First-principles data

Crystal	Symmetry	System	Functional	Remark	Result
α-ditantalum carbide	-	under biaxial strain of +1.6% in the (11-20) plane	r2SCAN	-	lowest optical-branch frequency at the BZ center (negative for an imaginary mode) 111.2 1/cm
Ca<sub>4</sub>BiTe<sub>2</sub>Br	I4/mmm, no. 139	-	HSE06	-	lowest optical-branch frequency at the BZ center (negative for an imaginary mode) 50.93 1/cm
Hf<sub>3</sub>TiCN<sub>3</sub>	P3m1, no. 156	-	PBEsol	-	lowest optical-branch frequency at the BZ center (negative for an imaginary mode) 84.41 1/cm; phonon-limited basal-plane resistivity at 300 K 35.01 micro-ohm cm; c-axis resistivity due to electron-phonon scattering at 300 K 13.58 micro-ohm cm; electron-phonon coupling strength λ 0.425; electronic mean free path at T = 300 K 6.825 nm
cobalt monoboride	Pnma, no. 62	[001]–[010] shear strain: +1.5%	r2SCAN	-	lowest optical-branch frequency at the BZ center (negative for an imaginary mode) 199.3 1/cm
In2PAs	P21/m	-	LDA	-	lowest optical-branch frequency at the BZ center (negative for an imaginary mode) 38.15 1/cm
Hf<sub>2</sub>Ta<sub>3</sub>Pt	R-3m, no. 166	-	HSEsol	-	lowest optical-branch frequency at the BZ center (negative for an imaginary mode) 84.95 1/cm
B19 MoIr	-	+2% equibiaxial strain in (001), other strain components zero	HSE06	doubtful: differences from other cells or methods may come from unequal k-meshes, smearings or other settings	lowest optical-branch frequency at the BZ center (negative for an imaginary mode) -117.8 1/cm
Ga<sub>4</sub>NAs<sub>3</sub>	Amm2, no. 38	-	GFN1-xTB (tight binding)	-	lowest optical-branch frequency at the BZ center (negative for an imaginary mode) 44.11 1/cm
MgCuAl	Imma, no. 74	pressure: 15 GPa	HSE06	-	lowest optical-branch frequency at the BZ center (negative for an imaginary mode) 120.7 1/cm
HfCrSi<sub>2</sub>C<sub>4</sub>	P3m1, no. 156	-	SevenNet-0 (machine-learned potential)	-	lowest optical-branch frequency at the BZ center (negative for an imaginary mode) 73.27 1/cm
SiGeO4	I-4m2	-	PBEsol	-	lowest optical-branch frequency at the BZ center (negative for an imaginary mode) 256.9 1/cm; Tr(κ<sub>L</sub>)/3 at 300 K 33.33 W m⁻¹ K⁻¹; phonon thermal conductivity perpendicular to the c-axis at 300 K 34.03 W m⁻¹ K⁻¹; c-axis κ<sub>lat</sub> at 300 K 31.92 W m⁻¹ K⁻¹; mean phonon thermal conductivity κ<sub>ph</sub> at 300 K, excluding phonon-isotope scattering 34.16 W m⁻¹ K⁻¹
Si<sub>3</sub>Ge<sub>5</sub>	R3m, no. 160	-	PBEsol	-	lowest optical-branch frequency at the BZ center (negative for an imaginary mode) 53.73 1/cm; Tr(κ<sub>L</sub>)/3 at 300 K 33.71 W m⁻¹ K⁻¹; phonon thermal conductivity perpendicular to the c-axis at 300 K 39.26 W m⁻¹ K⁻¹; mean phonon thermal conductivity κ<sub>ph</sub> at 300 K, excluding phonon-isotope scattering 37.32 W m⁻¹ K⁻¹
GaAlPAs	R3m, no. 160	-2% [0001] uniaxial strain	PET-MAD-S 1.6+D3(BJ) (machine-learned potential)	-	lowest optical-branch frequency at the BZ center (negative for an imaginary mode) 70.69 1/cm
InScSeTe2	R-3m	on the lattice of BiScSeTe2	r2SCAN+rVV10	-	lowest optical-branch frequency at the BZ center (negative for an imaginary mode) -40.71 1/cm
Na4Li2PSb	Amm2	-	PBEsol	-	lowest optical-branch frequency at the BZ center (negative for an imaginary mode) 69.05 1/cm
CaMg<sub>2</sub>Al<sub>2</sub>N<sub>4</sub>	Cm, no. 8	-	r2SCAN	-	lowest optical-branch frequency at the BZ center (negative for an imaginary mode) 123.8 1/cm; ⟨ε<sub>∞</sub>⟩ 4.765; long-wavelength refractive index n<sub>∞</sub> averaged over polarisation directions 2.183
Si<sub>3</sub>GeO<sub>8</sub>	Pmmm, no. 47	-	PET-OMAD-S (machine-learned potential)	-	lowest optical-branch frequency at the BZ center (negative for an imaginary mode) 176.0 1/cm
Ga<sub>6</sub>AsSb<sub>5</sub>	Pmm2, no. 25	-	PET-MAD-S 1.6 (machine-learned potential)	-	lowest optical-branch frequency at the BZ center (negative for an imaginary mode) 44.74 1/cm; Tr(κ<sub>L</sub>)/3 at 300 K 20.71 W m⁻¹ K⁻¹; mean phonon thermal conductivity κ<sub>ph</sub> at 300 K, excluding phonon-isotope scattering 21.03 W m⁻¹ K⁻¹
TiV2Ga3	Cmmm	-1.2% uniaxial strain along [010]	PET-OMAD-S (machine-learned potential)	-	lowest optical-branch frequency at the BZ center (negative for an imaginary mode) 162.8 1/cm
Zr<sub>6</sub>AlO	R-3, no. 148	-	HSE06	-	lowest optical-branch frequency at the BZ center (negative for an imaginary mode) 76.21 1/cm
Eu<sub>2</sub>Au<sub>4</sub>ZnGaIn<sub>2</sub>	C222, no. 21	-	PBEsol	-	lowest optical-branch frequency at the BZ center (negative for an imaginary mode) 34.10 1/cm
barium aluminum sulfide	I422, no. 97	-	HISS	-	lowest optical-branch frequency at the BZ center (negative for an imaginary mode) 49.57 1/cm
CaSr<sub>3</sub>S<sub>4</sub>	Cmmm, no. 65	-	PBEsol	-	lowest optical-branch frequency at the BZ center (negative for an imaginary mode) 89.33 1/cm; Tr(κ<sub>L</sub>)/3 at 300 K 7.807 W m⁻¹ K⁻¹; mean phonon thermal conductivity κ<sub>ph</sub> at 300 K, excluding phonon-isotope scattering 7.885 W m⁻¹ K⁻¹
PbCd<sub>3</sub>Se<sub>4</sub>	Cm, no. 8	-	r2SCAN	-	lowest optical-branch frequency at the BZ center (negative for an imaginary mode) 26.14 1/cm